Calculated properties

hexagonal calcium dihydride, relaxed from Cmcm by HSE12 -> calculated smallest direct gap 3.821 eV
silver aluminum diselenide in P4₂/m, No. 84 by DFT-HSE06 -> calculated smallest direct gap 3.675 eV; vs experimental value: AgAlSe2 (chalcopyrite, I-42d): band gap 2.55 eV
NaSrInF₆ in P312, No. 149, at a pressure of 2.5 GPa by HSEsol -> calculated smallest direct gap 7.881 eV
Zn2Si2PAs3 in C2, +3% biaxial strain in the (001) plane, other dimensions held by DD-RSH-CAM -> calculated smallest direct gap 1.789 eV
ordered Sc₀.₅Al₀.₅N in P4/mmm, No. 123, at a pressure of 2 GPa by DFT-PBEsol -> calculated smallest direct gap 0.583 eV
BiSeO in I4/mmm by DFT-r2SCAN -> calculated smallest direct gap 0.861 eV
HfPtPb in F4̄3m, No. 216, at the lattice parameters of HfNiPb by rSCAN -> calculated smallest direct gap 2.183 eV
InAlN2 in R-3m, +3.6% biaxial strain in the (0001) plane by DFT-r2SCAN -> calculated smallest direct gap 2.189 eV; vs experimental value: Al0.5In0.5N (alloy, wurtzite, P63mc): optical gap 2.56 eV (film, sputtered on sapphire, degenerate n-type 10^20-10^21 cm-3, Burstein-Moss shifted)